Relaxed structures from a DFT study of N on O's site near the interface of amorphous HfO2 on amorphous InGaZn4O7

They can include metastable forms and reference structures, such as a clean host or a free molecule. Learned potentials proposed many of the starting structures, and made any amorphous part.

A periodic cell (Ga11Hf40In11NO156Zn44, charge +4, net moment 1 μB), relaxed in r2SCAN:
263
Lattice="11 0 0 0 11 0 0 0 26.5684" pbc="T T T"
O 7.01 0.534 0.051
Zn 10.216 0.39 0.181
O 10.798 7.071 0.621
O 9.537 9.624 0.718
In 1.42 2.513 0.79
O 2.949 6.46 0.789
O 6.343 9.108 1.08
Zn 7.282 7.184 1.175
Zn 6.241 1.994 1.264
O 1.316 4.466 1.415
O 6.217 5.557 1.408
O 1.976 9.706 1.503
In 7.887 10.425 1.737
O 10.729 1.649 1.834
Zn 3.285 0.085 2.03
Zn 4.43 5.804 2.018
Zn 2.784 8.079 1.99
Zn 10.136 8.033 2.181
O 2.596 1.82 2.403
O 7.788 1.392 2.472
O 5.457 3.103 2.613
O 8.878 4.148 2.689
Ga 9.296 2.393 2.792
Zn 6.905 4.354 2.791
O 8.383 7.389 2.782
O 4.345 7.56 2.983
Zn 5.594 8.899 3.002
Zn 1.436 5.096 3.199
Zn 0.945 1.807 3.608
O 3.447 5.282 3.636
O 0.141 6.496 3.608
In 3.733 3.128 3.728
O 7.051 9.947 3.677
O 4.159 10.472 3.695
O 10.333 9.169 3.88
In 9.042 5.773 4.105
Zn 5.874 0.373 4.388
O 1.701 3.456 4.385
O 2.275 8.317 4.382
O 10.051 1.855 4.471
O 7.109 4.894 4.661
Ga 0.482 7.93 4.723
Zn 8.332 8.82 4.682
Zn 10.266 10.931 4.7
Ga 3.632 6.847 4.756
O 1.419 0.296 4.992
Ga 2.862 10.007 4.994
O 5.018 2.043 5.052
Zn 6.391 3.356 5.51
O 8.342 7.197 5.68
O 5.125 7.37 5.699
O 10.096 4.967 5.816
Zn 1.082 4.661 5.871
O 8.972 10.342 6.049
Zn 9.62 3.077 6.087
O 2.469 6.07 6.207
Zn 6.585 6.139 6.162
O 6.091 10.851 6.335
O 0.198 7.91 6.525
Ga 1.267 1.366 6.563
O 7.836 2.395 6.666
Zn 5.421 8.989 6.73
O 3.406 9.57 6.719
Zn 4.749 1.275 6.813
Ga 7.781 0.491 6.902
O 0.526 3.004 6.894
O 5.379 4.476 6.885
In 9.532 6.558 7.322
O 2.907 1.161 7.368
Zn 10.355 9.559 7.364
Zn 3.755 5.257 7.532
O 0.129 0.355 7.619
Zn 1.994 7.606 7.588
O 7.672 5.515 7.944
O 6.419 8.332 8.299
In 6.614 3.655 8.439
Ga 2.736 10.477 8.379
O 5.287 2.008 8.527
O 7.779 0.271 8.71
Zn 0.692 3.87 8.705
O 10.762 5.568 8.712
O 9.489 8.387 8.698
O 1.485 9.141 8.723
O 3.501 6.902 8.816
O 2.652 4.156 8.879
Zn 3.356 2.362 9.211
Ga 0.296 0.934 9.387
Zn 4.696 8.346 9.392
O 4.261 10.245 9.501
Zn 5.833 0.508 9.593
In 6.803 6.448 9.595
In 7.792 9.34 9.747
O 2.101 0.766 9.778
O 10.771 2.6 9.843
O 5.377 4.909 10.003
In 0.01 8.951 10.284
O 10.171 10.878 10.338
Zn 8.326 1.388 10.393
O 7.411 3.145 10.407
In 3.316 5.508 10.456
Ga 10.359 5.909 10.456
O 6.118 8.008 10.8
O 8.501 6.129 10.855
O 0.645 7.114 10.993
O 4.076 2.137 11.054
O 6.993 10.983 11.071
Zn 5.608 3.372 11.366
In 3.401 0.024 11.468
O 9.001 8.859 11.46
Zn 8.476 4.289 11.642
O 10.481 4.567 11.741
Zn 10.849 2.634 11.81
O 1.656 9.821 11.875
O 2.316 4.613 12.108
O 3.766 6.907 12.066
Zn 2.137 7.974 12.104
Zn 9.397 10.645 12.186
O 9.135 1.636 12.253
Zn 2.782 2.681 12.469
Zn 8.322 7.395 12.516
Ga 5.219 7.99 12.478
O 4.745 9.763 12.505
Zn 6.382 10.816 12.913
O 1.028 1.823 13.14
Zn 0.61 5.519 13.075
O 5.181 4.057 13.154
O 6.541 7.083 13.413
O 3.769 0.97 13.457
Zn 1.063 10.84 13.539
O 8.22 4.152 13.572
Zn 3.542 5.182 13.6
O 6.564 1.647 13.736
O 1.398 7.255 13.726
Ga 8.29 2.309 13.804
O 10.227 10.044 13.833
O 9.564 6.707 13.862
Zn 6.511 5.124 13.998
Zn 10.728 8.191 14.297
O 7.166 9.643 14.282
O 3.016 3.249 14.438
Zn 4.069 10.366 14.638
Hf 4.865 2.29 14.683
O 0.004 4.378 14.686
O 4.486 8.39 14.766
O 2.083 10.019 15.019
O 9.289 1.543 15.135
Hf 1.176 2.82 15.068
Hf 8.76 10.401 15.341
Hf 9.306 5.334 15.354
O 3.146 5.925 15.382
Hf 2.544 7.859 15.38
Hf 6.509 7.924 15.488
O 7.286 5.972 15.627
O 4.81 0.765 16.049
O 5.219 3.861 15.998
O 0.617 7.934 16.122
O 8.468 8.409 16.095
O 8.262 3.824 16.247
O 0.777 1.334 16.282
O 7.589 0.477 16.607
O 10.282 10.062 16.579
O 1.965 3.56 16.842
O 5.321 6.533 17.023
O 5.899 9.098 17.04
Hf 1.303 10.391 17.002
Hf 3.525 4.838 17.065
Hf 8.821 2.097 17.185
O 9.8 6.075 17.178
O 2.867 8.793 17.217
Hf 6.649 4.723 17.361
Hf 10.059 8.103 17.401
Hf 5.876 0.073 17.679
O 10.277 3.541 18.112
Hf 4.468 7.95 18.187
O 2.083 0.644 18.327
Hf 0.995 2.304 18.333
O 7.303 2.837 18.311
O 10.111 1.019 18.373
O 3.004 6.252 18.436
O 4.935 4.267 18.493
O 0.317 9.37 18.652
O 7.689 5.854 18.817
O 8.754 8.641 18.949
O 4.733 9.883 18.99
O 7.459 0.204 19.087
O 5.15 1.49 19.24
Hf 9.607 5.129 19.206
O 2.295 3.747 19.314
O 0.32 6.786 19.449
Hf 9.342 10.597 19.604
O 5.541 7.37 19.879
Hf 4.187 3.218 20.044
Hf 1.867 5.606 20.137
Hf 7.618 7.571 20.216
Hf 7.181 1.961 20.262
O 0.547 1.985 20.432
O 8.603 3.634 20.442
Hf 1.059 8.697 20.38
Hf 4.348 10.956 20.58
O 2.399 10.234 20.661
O 10.905 4.628 20.824
O 2.699 7.481 20.814
O 8.931 1.101 20.926
O 8.998 6.41 20.986
O 3.307 1.669 21.095
O 10.899 10.291 21.101
O 5.902 3.393 21.15
O 3.528 4.856 21.339
O 8.356 9.509 21.345
O 6.141 0.527 21.49
Hf 9.991 2.723 21.528
Hf 1.53 0.799 21.679
Hf 4.647 7.359 21.746
O 4.757 9.398 21.893
O 6.727 7.886 22.126
O 0.055 7.994 22.165
O 1.368 5.77 22.465
Hf 10.175 5.827 22.508
Hf 6.699 9.949 22.575
O 5.695 5.868 22.799
O 7.824 2.48 22.864
O 1.673 2.85 22.894
Hf 9.896 9.872 22.908
O 10.869 0.997 23.015
Hf 6.483 4.034 22.978
O 1.897 9.667 23.114
Hf 2.814 4.388 23.191
O 10.257 3.79 23.291
O 8.26 5.442 23.487
O 3.551 7.389 23.526
O 2.853 0.577 23.567
Hf 1.508 7.546 23.554
O 4.616 3.422 23.716
O 8.244 10.82 23.681
O 8.87 8.191 23.763
N 2.701 10.31 23.968
Hf 7.105 7.074 24.086
O 5.688 0.662 24.452
Hf 0.409 2.357 24.507
O 10.849 6.541 24.523
O 6.191 8.96 24.456
Hf 7.694 1.497 24.657
O 10.846 9.599 24.751
O 2.456 5.524 24.896
Zn 9.125 4.253 24.965
Hf 4.127 1.933 25.08
O 7.282 3.57 25.117
O 9.54 1.689 25.408
O 2.303 2.818 25.398
O 5.614 6.22 25.384
Hf 3.827 7.017 25.544
O 1.774 7.996 25.525
Hf 9.831 8.075 25.631
O 10.914 4.017 25.792
O 8.069 7.163 25.976
Hf 5.567 10.113 25.952
O 1.012 0.751 26.06
Hf 2.074 9.945 26.084
Zn 6.053 4.538 26.31
O 3.99 8.866 26.271
Hf 1.008 5.679 26.405
O 3.809 0.314 26.475
O 5.084 2.856 26.484

A periodic cell (Ga11Hf40In11NO156Zn44, charge +3), relaxed in r2SCAN:
263
Lattice="11 0 0 0 11 0 0 0 26.5684" pbc="T T T"
O 6.987 0.526 0.04
Zn 10.217 0.393 0.222
O 10.81 7.083 0.624
O 2.99 6.383 0.667
In 1.369 2.598 0.795
O 9.516 9.635 0.754
O 6.317 9.119 1.068
O 1.889 9.781 1.136
Zn 7.262 7.233 1.179
Zn 6.214 2 1.273
O 1.277 4.544 1.42
O 6.186 5.607 1.425
Zn 2.888 8.238 1.504
In 7.843 10.43 1.732
Zn 3.117 0.08 1.876
O 10.699 1.693 1.863
Zn 4.389 5.878 2.021
Zn 10.15 8.081 2.175
O 2.555 1.851 2.379
O 7.759 1.401 2.468
O 5.457 3.099 2.661
O 8.838 4.179 2.687
Ga 9.251 2.422 2.797
Zn 6.866 4.392 2.796
O 8.384 7.432 2.785
O 4.156 7.672 2.877
Zn 5.464 8.974 2.952
Zn 1.42 5.17 3.195
Zn 0.909 1.85 3.601
O 3.433 5.333 3.646
O 0.112 6.543 3.636
O 4.075 10.548 3.617
In 3.691 3.152 3.701
O 6.966 9.959 3.663
O 10.307 9.215 3.89
In 9.013 5.807 4.098
Zn 5.802 0.413 4.354
O 1.664 3.504 4.367
O 9.996 1.895 4.485
O 2.231 8.39 4.555
Zn 8.274 8.831 4.634
O 7.083 4.909 4.671
Ga 3.551 6.944 4.707
Ga 0.443 7.979 4.749
Zn 10.223 10.975 4.693
O 1.384 0.363 5
Ga 2.849 10.096 4.977
O 4.94 2.067 5.074
Zn 6.314 3.381 5.498
O 5.081 7.434 5.617
O 8.28 7.229 5.681
O 10.05 4.997 5.815
Zn 1.037 4.685 5.858
O 8.937 10.375 6.043
Zn 9.566 3.113 6.082
Zn 6.524 6.178 6.126
O 2.416 6.087 6.224
O 6.085 10.889 6.304
O 0.115 7.917 6.549
Ga 1.224 1.4 6.578
O 7.789 2.434 6.686
Zn 5.415 9.024 6.698
O 3.485 9.771 6.701
Zn 4.686 1.237 6.813
Ga 7.75 0.525 6.898
O 0.469 3.033 6.895
O 5.363 4.532 6.893
In 9.484 6.571 7.317
O 2.85 1.25 7.422
Zn 10.282 9.584 7.351
Zn 3.713 5.265 7.516
O 0.113 0.356 7.636
Zn 1.892 7.538 7.623
O 7.664 5.517 7.961
O 6.387 8.338 8.282
In 6.608 3.652 8.418
Ga 2.728 10.498 8.376
O 5.272 2.014 8.512
O 7.764 0.277 8.71
Zn 0.67 3.885 8.703
O 10.758 5.601 8.709
O 9.456 8.406 8.711
O 1.501 9.129 8.709
O 3.473 6.897 8.826
O 2.63 4.164 8.889
Zn 3.337 2.367 9.212
Ga 0.291 0.935 9.401
Zn 4.673 8.345 9.366
O 4.254 10.249 9.509
Zn 5.821 0.523 9.586
In 6.791 6.442 9.602
O 2.088 0.743 9.808
In 7.762 9.342 9.755
O 10.778 2.604 9.857
O 5.373 4.9 10.016
In 0.004 8.953 10.262
Zn 8.317 1.375 10.407
O 7.41 3.137 10.405
O 10.167 10.877 10.35
In 3.317 5.497 10.461
Ga 10.352 5.909 10.461
O 6.102 8.005 10.791
O 8.495 6.119 10.867
O 0.632 7.124 10.992
O 4.072 2.128 11.051
O 6.972 10.984 11.072
Zn 5.608 3.359 11.359
In 3.411 0.004 11.472
O 8.986 8.86 11.469
Zn 8.476 4.272 11.646
O 10.484 4.562 11.743
Zn 10.857 2.625 11.825
O 1.664 9.806 11.885
O 2.322 4.594 12.119
O 3.767 6.891 12.077
Zn 2.131 7.956 12.105
Zn 9.42 10.627 12.205
O 9.145 1.617 12.264
Zn 2.788 2.659 12.482
Zn 8.337 7.385 12.527
Ga 5.225 7.969 12.485
O 4.757 9.745 12.527
Zn 6.405 10.788 12.925
Zn 0.619 5.49 13.088
O 1.035 1.806 13.157
O 5.194 4.031 13.159
O 6.553 7.059 13.412
O 3.784 0.953 13.459
O 8.235 4.123 13.579
Zn 3.554 5.154 13.606
Zn 1.083 10.82 13.553
O 1.409 7.226 13.732
O 6.586 1.618 13.757
Ga 8.312 2.282 13.827
O 9.581 6.682 13.867
O 10.248 10.018 13.851
Zn 6.525 5.096 14.005
Zn 10.744 8.162 14.318
O 7.197 9.615 14.294
O 3.028 3.221 14.455
Zn 4.09 10.339 14.638
Hf 4.883 2.261 14.692
O 0.022 4.346 14.697
O 4.512 8.359 14.775
O 2.108 9.987 15.021
Hf 1.194 2.789 15.1
O 9.32 1.517 15.155
Hf 9.323 5.306 15.361
O 3.164 5.892 15.386
Hf 2.569 7.827 15.379
Hf 8.789 10.364 15.369
Hf 6.537 7.894 15.499
O 7.307 5.94 15.629
O 5.245 3.829 16.003
O 4.835 0.733 16.054
O 0.645 7.909 16.134
O 8.503 8.37 16.109
O 0.821 1.286 16.302
O 8.286 3.793 16.261
O 7.617 0.446 16.622
O 10.311 10.025 16.611
O 1.995 3.519 16.87
O 5.346 6.503 17.017
Hf 1.337 10.348 17.019
Hf 3.549 4.805 17.074
O 5.933 9.069 17.051
Hf 8.847 2.069 17.208
O 9.831 6.04 17.177
O 2.892 8.758 17.211
Hf 6.672 4.688 17.377
Hf 10.104 8.06 17.436
Hf 5.898 0.049 17.697
O 10.318 3.498 18.108
Hf 4.494 7.919 18.186
O 7.322 2.805 18.323
O 2.12 0.59 18.357
O 10.143 0.992 18.397
Hf 1.026 2.249 18.379
O 3.027 6.215 18.432
O 4.955 4.232 18.504
O 0.357 9.34 18.687
O 7.724 5.815 18.815
O 8.785 8.619 18.957
O 4.718 9.864 18.969
O 7.483 0.18 19.104
O 5.156 1.46 19.249
Hf 9.64 5.081 19.212
O 2.317 3.699 19.347
O 0.329 6.751 19.435
Hf 9.374 10.57 19.63
O 5.596 7.315 19.841
Hf 4.212 3.182 20.069
Hf 1.872 5.574 20.144
Hf 7.66 7.532 20.218
Hf 7.21 1.937 20.297
O 8.645 3.588 20.435
Hf 1.093 8.693 20.432
O 0.612 1.911 20.481
Hf 4.366 10.919 20.59
O 10.94 4.575 20.805
O 2.723 7.452 20.799
O 2.427 10.209 20.801
O 8.959 1.072 20.945
O 9.039 6.369 20.986
O 10.924 10.28 21.142
O 3.365 1.638 21.195
O 5.928 3.375 21.155
O 3.564 4.845 21.337
O 8.387 9.488 21.348
O 6.151 0.507 21.501
Hf 10.043 2.688 21.541
Hf 4.695 7.28 21.701
O 4.865 9.303 21.75
Hf 1.587 0.789 21.823
O 6.792 7.829 22.118
O 0.098 7.989 22.193
O 1.385 5.728 22.409
Hf 10.201 5.802 22.527
Hf 6.712 9.904 22.555
O 5.733 5.84 22.784
O 7.833 2.468 22.854
O 1.653 2.822 22.895
Hf 9.894 9.891 22.926
O 10.84 1.011 23.036
Hf 6.496 4.016 23.004
Hf 2.822 4.348 23.184
O 10.258 3.797 23.283
O 1.946 9.617 23.374
O 8.288 5.446 23.511
O 3.628 7.396 23.474
Hf 1.585 7.491 23.539
O 4.622 3.429 23.717
O 8.233 10.82 23.67
O 8.904 8.212 23.779
N 3.19 10.244 23.825
O 2.695 0.634 23.896
Hf 7.146 7.075 24.095
O 5.677 0.705 24.445
O 6.189 8.954 24.422
Hf 0.405 2.37 24.542
O 10.859 6.541 24.511
Hf 7.682 1.488 24.657
O 2.447 5.582 24.786
O 10.808 9.706 24.82
Zn 9.123 4.233 24.984
Hf 4.107 1.948 25.108
O 7.266 3.569 25.11
O 9.508 1.723 25.432
O 2.314 2.926 25.394
O 5.669 6.199 25.363
Hf 3.889 7.016 25.474
O 1.778 7.973 25.494
Hf 1.988 10.095 25.606
Hf 9.863 8.099 25.651
O 10.918 4.04 25.795
Hf 5.523 10.129 25.917
O 8.094 7.207 25.993
O 0.94 0.892 26.057
Zn 6.051 4.542 26.339
O 4.038 8.801 26.305
O 3.831 0.329 26.44
Hf 1.039 5.735 26.369
O 5.072 2.887 26.529

A periodic cell (Ga11Hf40In11NO156Zn44, charge +5), relaxed in HSE06:
263
Lattice="11 0 0 0 11 0 0 0 26.5684" pbc="T T T"
O 7.072 0.548 0.031
Zn 10.261 0.432 0.196
O 10.783 7.081 0.593
O 9.543 9.652 0.604
In 1.473 2.487 0.804
O 2.959 6.506 0.82
O 6.387 9.121 1.075
Zn 7.327 7.16 1.162
Zn 6.328 1.997 1.274
O 1.34 4.447 1.406
O 6.248 5.547 1.414
O 2.075 9.703 1.59
In 7.939 10.407 1.722
O 10.794 1.657 1.808
Zn 4.464 5.838 2.009
Zn 3.351 0.103 2.14
Zn 10.173 7.921 2.219
Zn 2.761 8.031 2.158
O 7.903 1.366 2.412
O 2.647 1.834 2.42
O 5.545 3.035 2.669
O 8.918 4.138 2.709
Ga 9.366 2.393 2.781
Zn 6.938 4.354 2.807
O 8.403 7.352 2.782
O 4.41 7.549 3.031
Zn 5.657 8.887 3.006
Zn 1.485 5.068 3.194
Zn 1.009 1.812 3.645
O 3.502 5.266 3.624
O 0.177 6.477 3.6
In 3.804 3.132 3.742
O 7.104 9.954 3.665
O 4.196 10.441 3.764
O 10.367 9.14 3.871
In 9.062 5.745 4.133
Zn 5.897 0.345 4.433
O 10.119 1.837 4.445
O 1.771 3.46 4.392
O 2.298 8.286 4.358
O 7.141 4.877 4.677
Ga 0.504 7.902 4.732
Zn 8.376 8.813 4.692
Zn 10.303 10.91 4.704
Ga 3.693 6.803 4.781
O 1.451 0.269 5.007
Ga 2.878 9.967 5.031
O 5.044 2.035 5.076
Zn 6.442 3.333 5.544
O 8.393 7.179 5.681
O 5.163 7.345 5.731
O 10.132 4.951 5.82
Zn 1.12 4.639 5.881
O 9.003 10.331 6.047
Zn 9.664 3.051 6.087
O 2.513 6.054 6.195
Zn 6.621 6.114 6.178
O 6.111 10.83 6.359
O 0.235 7.893 6.526
Ga 1.296 1.335 6.585
O 7.885 2.355 6.64
O 3.389 9.493 6.746
Zn 4.775 1.281 6.834
Zn 5.438 8.968 6.758
Ga 7.81 0.472 6.908
O 0.568 2.979 6.893
O 5.399 4.452 6.902
In 9.554 6.54 7.33
O 2.933 1.101 7.366
Zn 10.381 9.538 7.37
O 0.145 0.342 7.628
Zn 3.772 5.249 7.551
Zn 2.05 7.633 7.579
O 7.676 5.514 7.959
O 6.432 8.326 8.332
Ga 2.74 10.46 8.407
O 5.303 2.007 8.547
In 6.589 3.675 8.479
O 7.791 0.253 8.713
Zn 0.698 3.856 8.716
O 10.746 5.543 8.721
O 9.495 8.371 8.691
O 1.481 9.139 8.74
O 3.513 6.894 8.829
O 2.664 4.146 8.892
Zn 3.366 2.35 9.228
Ga 0.306 0.916 9.395
Zn 4.705 8.339 9.424
O 4.261 10.235 9.517
Zn 5.838 0.483 9.589
In 6.813 6.451 9.602
In 7.806 9.336 9.742
O 2.111 0.763 9.779
O 10.785 2.578 9.845
O 5.382 4.917 10.011
In 10.995 8.938 10.273
O 10.187 10.86 10.341
Zn 8.314 1.393 10.39
O 7.4 3.148 10.413
In 3.323 5.505 10.457
Ga 10.348 5.907 10.456
O 6.128 7.99 10.812
O 8.495 6.124 10.855
O 0.618 7.121 10.994
O 4.069 2.123 11.071
O 7.007 10.973 11.067
Zn 5.596 3.362 11.378
O 8.993 8.849 11.442
In 3.391 0.023 11.48
Zn 8.477 4.29 11.643
O 10.475 4.567 11.736
Zn 10.835 2.631 11.809
O 1.659 9.836 11.888
O 3.751 6.922 12.044
O 2.317 4.622 12.098
Zn 2.115 7.977 12.097
O 9.122 1.642 12.248
Zn 9.38 10.637 12.168
Zn 2.773 2.692 12.475
Zn 8.297 7.395 12.507
Ga 5.203 7.994 12.464
O 4.731 9.762 12.496
Zn 6.354 10.824 12.899
O 1.019 1.836 13.149
Zn 0.589 5.528 13.076
O 5.167 4.06 13.161
O 6.508 7.095 13.421
O 3.764 0.972 13.463
Zn 1.04 10.841 13.537
O 8.201 4.155 13.574
Zn 3.53 5.194 13.588
O 6.547 1.653 13.728
O 1.374 7.27 13.722
Ga 8.268 2.314 13.788
O 10.193 10.055 13.828
O 9.533 6.712 13.865
Zn 6.5 5.133 13.999
Zn 10.698 8.199 14.283
O 7.132 9.657 14.285
O 3.004 3.256 14.45
Hf 4.85 2.294 14.674
O 10.981 4.386 14.688
Zn 4.035 10.379 14.659
O 4.447 8.409 14.784
O 2.051 10.036 15.038
O 9.244 1.554 15.134
Hf 1.159 2.835 15.06
Hf 9.277 5.34 15.349
Hf 8.726 10.417 15.332
O 3.119 5.945 15.363
Hf 2.505 7.877 15.379
Hf 6.476 7.943 15.474
O 7.26 5.992 15.634
O 5.199 3.872 15.994
O 4.785 0.779 16.052
O 0.577 7.952 16.11
O 8.437 8.43 16.076
O 0.756 1.361 16.292
O 8.223 3.845 16.25
O 7.559 0.48 16.613
O 10.248 10.081 16.57
O 1.937 3.58 16.839
Hf 3.513 4.846 17.021
O 5.279 6.525 17.023
O 5.864 9.092 17.048
Hf 1.257 10.405 17.006
Hf 8.777 2.112 17.167
O 9.768 6.089 17.179
O 2.821 8.793 17.23
Hf 6.614 4.737 17.352
Hf 10.012 8.119 17.371
Hf 5.842 0.066 17.668
O 10.232 3.557 18.104
Hf 4.428 7.951 18.179
Hf 0.947 2.335 18.3
O 7.256 2.832 18.297
O 1.993 0.649 18.374
O 10.054 1.034 18.356
O 2.968 6.237 18.408
O 4.896 4.267 18.483
O 0.266 9.368 18.632
O 7.657 5.868 18.815
O 8.713 8.646 18.926
O 4.685 9.887 18.983
O 7.403 0.194 19.086
O 5.11 1.492 19.239
Hf 9.571 5.147 19.196
O 2.256 3.741 19.322
O 0.307 6.787 19.455
Hf 9.296 10.604 19.566
O 5.5 7.382 19.877
Hf 4.153 3.226 20.025
Hf 1.864 5.622 20.093
Hf 7.125 1.954 20.229
Hf 7.579 7.569 20.186
Hf 1.032 8.686 20.338
O 0.448 2.047 20.404
O 8.535 3.652 20.422
Hf 4.31 10.956 20.569
O 2.693 7.492 20.749
O 2.362 10.225 20.705
O 10.846 4.644 20.835
O 8.881 1.099 20.908
O 8.978 6.435 20.967
O 3.266 1.667 21.074
O 10.867 10.305 21.052
O 5.857 3.375 21.158
O 3.497 4.877 21.324
O 8.319 9.496 21.311
O 6.094 0.527 21.485
Hf 9.878 2.747 21.529
Hf 1.453 0.864 21.559
Hf 4.604 7.37 21.741
O 4.717 9.41 21.914
O 6.682 7.888 22.103
O 0.061 8.02 22.126
O 1.334 5.809 22.497
Hf 10.163 5.835 22.471
Hf 6.679 9.945 22.544
O 7.851 2.509 22.847
O 5.662 5.871 22.795
Hf 9.845 9.851 22.829
O 1.709 2.862 22.921
O 10.924 0.977 23.009
Hf 6.468 4.043 22.96
Hf 2.804 4.442 23.177
O 2.026 9.747 23.164
O 10.259 3.787 23.287
O 8.238 5.443 23.453
O 3.464 7.383 23.517
O 2.935 0.566 23.553
Hf 1.402 7.585 23.625
O 8.23 10.828 23.645
O 8.825 8.192 23.734
O 4.602 3.464 23.752
N 2.691 10.417 23.943
Hf 7.084 7.08 24.058
O 6.211 8.996 24.429
O 5.695 0.727 24.483
Hf 0.41 2.377 24.491
O 10.827 6.541 24.537
O 10.929 9.404 24.515
Hf 7.727 1.506 24.639
Zn 9.124 4.285 24.937
O 2.437 5.513 24.938
O 7.285 3.566 25.098
Hf 4.193 2.014 25.165
O 9.577 1.68 25.377
O 2.305 2.761 25.441
O 5.595 6.253 25.377
Hf 3.796 7.022 25.546
O 1.812 8.049 25.571
Hf 9.803 8.099 25.615
O 10.911 4.02 25.784
O 8.073 7.129 25.941
O 1.066 0.653 26.043
Hf 5.639 10.139 25.95
O 4.059 8.893 26.198
Hf 2.219 9.943 26.225
Zn 6.099 4.588 26.291
Hf 0.988 5.657 26.423
O 3.886 0.329 26.517
O 5.116 2.922 26.559
